A Cr_Zn center in wurtzite zinc oxide (P63mc) (charge +2, spin 1, about C3v symmetry, nucleus: Zn with 4 O at 1.93 to 2.13 Å, 3.27 Å from the atom with the most spin, mean of 3 alike) was studied in DFT-HSE06 (remark: the isotropic part lacks core polarization), where its isotropic ⁶⁷Zn hyperfine coupling a equals 1.90 MHz and its axial ⁶⁷Zn hyperfine coupling b (A∥ = a + 2b) equals 0.26 MHz.